DFT results

formula  symmetry  system  method  remark  surface energy per unit area [J m-2]
orthorhombic Al4HfNi2Y (010) surface  No. 38  4.1 Å thick film  DFT (PBEsol)  -  1.91
Mo6Ag  Fmmm  (100) surface, 7.8 Å film  hybrid DFT (HSE06)  doubtful: it includes the strain energy of another functional's geometry  2.90
monoclinic beryllium diphosphide (BeP2)  No. 14  (001) surface plane, 3.4 Å thick film  PBEsol+D3(BJ)  doubtful: it includes the strain energy of another functional's geometry  1.18
orthorhombic potassium hydrosulfide (KHS)  No. 63  (100) surface plane, 7.0 Å thick film  hybrid DFT (HSE06)  -  0.16
orthorhombic FeNZr3 (110) surface  No. 63  9.3 Å thick film  DFT (PBEsol)  -  2.14
Mn3Ga  P63/mmc  (10-10) surface, 8.8 Å film  DFT (r2SCAN)  not the ground state; doubtful: it includes the strain energy of another functional's geometry  1.60
orthorhombic HfMoN2 (100) surface  No. 62  10.9 Å thick film  BLYP  doubtful: it includes the strain energy of another functional's geometry  2.51
rhombohedral MgSrZn2 (11-20) surface  No. 166  6.9 Å thick film  DFT (LDA)  -  1.06
orthorhombic Ag2Au (100) surface  No. 71  7.1 Å thick film  DFT (PBEsol)  -  1.24
CsErS2  R-3m  (11-20) surface, 4.0 Å film  DFT (r2SCAN)  doubtful: it includes the strain energy of another functional's geometry  0.13
monoclinic ClCsO2Rb (010) surface  No. 8  9.7 Å thick film  DFT (r2SCAN)  doubtful: the reference from which the result counts may be unsound  0.15
Mg2Cd3Se2Te3  Cm  (010) surface, 6.7 Å film  PET-MAD-S 1.6 (machine-learned potential)  -  0.39
rhombohedral Au4Zn (10-11) surface  No. 166  10.0 Å thick film  vdW-DF2  doubtful: it includes the strain energy of another functional's geometry  0.22
monoclinic CNNbTi (110) surface  No. 12  7.8 Å thick film  r²SCAN+rVV10  -  2.68
tetragonal Hf2RhRu (110) surface  No. 123  9.1 Å thick film  DFT (PBEsol)  -  1.98
orthorhombic Ba5Se4Te (100) surface  No. 71  4.7 Å thick film  r²SCAN+D3(BJ)-ATM  doubtful: it includes the strain energy of another functional's geometry  0.58